* monoclinic Co-Ir-Ni-Cu compound CoIrNi2Cu2 in C2/m, no. 12: rMS-RPBEl density of states N(E) averaged over approximately EF ± 0.2 eV 0.977 states/eV per atom, spin polarization near EF -45.64 %, highest spin magnetic moment among all atomic sites 1.904 Bohr magnetons
* PbGe3C2 in P3m1: GGA-PBEsol density of states N(E) averaged over approximately EF ± 0.2 eV 0.170 states/eV per atom
* hexagonal ordered NaHgGe0.5Sn0.5 in P-6m2, no. 187: DFT-LDA density of states N(E) averaged over approximately EF ± 0.2 eV 0.312 states/eV per atom
* tetragonal Ta-Al compound Ta3Al4 in I4/mmm, no. 139: MS0 density of states N(E) averaged over approximately EF ± 0.2 eV 0.690 states/eV per atom
* Ag4Ga5Al in P4/mmm: GGA-PBEsol (remark: doubtful) density of states N(E) averaged over approximately EF ± 0.2 eV 0.293 states/eV per atom
* TiNbO4 in I-4m2, +2.25% shear strain between [100] and [001]: r²SCAN density of states N(E) averaged over approximately EF ± 0.2 eV 0.386 states/eV per atom, spin polarization near EF 78.08 %, highest spin magnetic moment among all atomic sites 0.516 Bohr magnetons, elastic strain energy -0.189 meV atom⁻¹, shear component of the stress tensor 0.009 GPa
* Cs2CrClBr5 in I4mm, +1.2% biaxial strain in the (001) plane: SOGGA density of states N(E) averaged over approximately EF ± 0.2 eV 1.065 states/eV per atom, spin polarization near EF 73.88 %, highest spin magnetic moment among all atomic sites 2.247 Bohr magnetons, elastic strain energy 0.427 meV atom⁻¹, average in-plane normal stress (+ tensile, − compressive) 0.126 GPa
* monoclinic titanium manganese sulfide (TiMn2S6) in C2/m, no. 12, pressure: 4 GPa: rev-vdW-DF2 density of states N(E) averaged over approximately EF ± 0.2 eV 0.396 states/eV per atom, spin polarization near EF -25.26 %, highest spin magnetic moment among all atomic sites 2.489 Bohr magnetons